First-principles data

CsKSb₂SSe₃ (P1), -2.25% biaxial strain in the (001) plane, other dimensions held by DFT (PBEsol) → energy relative to the unstrained cell 2.621 meV/atom, mean in-plane stress, positive in tension -0.545 GPa
LaCu₂InO₄ (P3̄m1), +3% biaxial strain in the (0001) plane by vdW-DF-C09 → energy relative to the unstrained cell 13.36 meV/atom, mean in-plane stress, positive in tension 4.273 GPa
rhombohedral elemental antimony, +2.25% shear strain between [1-100] and [0001] by PET-OMAD-S (machine-learned potential) → energy relative to the unstrained cell 1.467 meV/atom, shear stress 0.692 GPa
tetragonal potassium azide, -3% uniaxial strain along [100], other dimensions held by r2SCAN meta-GGA → energy relative to the unstrained cell 2.473 meV/atom, uniaxial stress, positive in tension -1.674 GPa
Cs2CaCd2S4 (C2/m), +2.4% uniaxial strain along [100] by r2SCAN meta-GGA → energy relative to the unstrained cell 1.994 meV/atom, uniaxial stress, positive in tension 0.888 GPa
B1 baria, +1.5% shear strain between [001] and [110] by DFT (PBEsol) → energy relative to the unstrained cell 0.489 meV/atom, shear stress 0.513 GPa
In₄Al₂PSb₅ (P3m1), +3% biaxial strain in the (0001) plane by r2SCAN meta-GGA → energy relative to the unstrained cell 17.80 meV/atom, mean in-plane stress, positive in tension 2.862 GPa
SiC (P3m1), +3% biaxial strain in the (11-20) plane, other dimensions held by DFT (PBEsol) → energy relative to the unstrained cell 31.86 meV/atom, mean in-plane stress, positive in tension 15.50 GPa
B₄N₃P (Cm), -1.5% biaxial strain in the (001) plane by vdW-DF2 → energy relative to the unstrained cell 7.239 meV/atom, mean in-plane stress, positive in tension -10.14 GPa
MnP-type PdSi (Pnma), -2.4% biaxial strain in the (100) plane by HSE06 hybrid DFT (remark: doubtful) → energy relative to the unstrained cell 16.97 meV/atom
BaTa₂As₂O₁₁ (R3̄m), -1.2% biaxial strain in the (11-20) plane by DFT (PBEsol) → energy relative to the unstrained cell 2.048 meV/atom, mean in-plane stress, positive in tension -1.793 GPa
chalcopyrite magnesium germanium diphosphide, -2% biaxial strain in the (100) plane by DFT-LDA → energy relative to the unstrained cell 5.520 meV/atom, mean in-plane stress, positive in tension -2.073 GPa
ordered Sr₀.₂₅Ca₀.₇₅S (P4/mmm), -1.5% uniaxial strain along [110] by DFT (PBEsol) → energy relative to the unstrained cell 2.240 meV/atom, uniaxial stress, positive in tension -2.096 GPa
zinc-blende aluminum monophosphide, -1% biaxial strain in the (110) plane by GFN1-xTB (tight binding) → energy relative to the unstrained cell 1.881 meV/atom, mean in-plane stress, positive in tension -1.444 GPa
Li3AgCl4 (R3m), +2% biaxial strain in the (0001) plane, other dimensions held by BLYP → energy relative to the unstrained cell 2.660 meV/atom, mean in-plane stress, positive in tension 0.851 GPa
YScAl₂N₄ (C2/m), +3% biaxial strain in the (001) plane by PET-OMat-S+D3(BJ) (machine-learned potential) → energy relative to the unstrained cell 17.20 meV/atom, mean in-plane stress, positive in tension 8.514 GPa
GaBNP (P3m1), -1.5% biaxial strain in the (10-10) plane by PET-OMat-S (machine-learned potential) → energy relative to the unstrained cell 6.965 meV/atom, mean in-plane stress, positive in tension -6.224 GPa
NaCl-type stannous selenide, -4.5% uniaxial strain along [111], other dimensions held by Hartree-Fock+SOC → energy relative to the unstrained cell 42.53 meV/atom, uniaxial stress, positive in tension -6.003 GPa
Al6PAs5 (C222), +1.5% biaxial strain in the (001) plane by r2SCAN meta-GGA → energy relative to the unstrained cell 3.756 meV/atom, mean in-plane stress, positive in tension 1.763 GPa
Ba₄PI₄Br (C2/m), +1.6% biaxial strain in the (100) plane by DFT (PBEsol) → energy relative to the unstrained cell 2.734 meV/atom, mean in-plane stress, positive in tension 0.585 GPa
rock-salt barium monotelluride, +1.5% biaxial strain in the (001) plane by DFT-LDA → energy relative to the unstrained cell 5.566 meV/atom, mean in-plane stress, positive in tension 1.423 GPa
Mn₂CoGe (F4̄3m), +1.5% uniaxial strain along [001], other dimensions held by CHGNet 0.3.0 (machine-learned potential) → energy relative to the unstrained cell 1.378 meV/atom, uniaxial stress, positive in tension 2.571 GPa
InGa₅BAs₇ (R3m), +3% uniaxial strain along [0001], other dimensions held by DFT (PBEsol) → energy relative to the unstrained cell 9.180 meV/atom, uniaxial stress, positive in tension 4.326 GPa
In₃P₂As (P3̄m1), -1% uniaxial strain along [0001] by GFN1-xTB (tight binding) → energy relative to the unstrained cell 0.215 meV/atom, uniaxial stress, positive in tension -0.567 GPa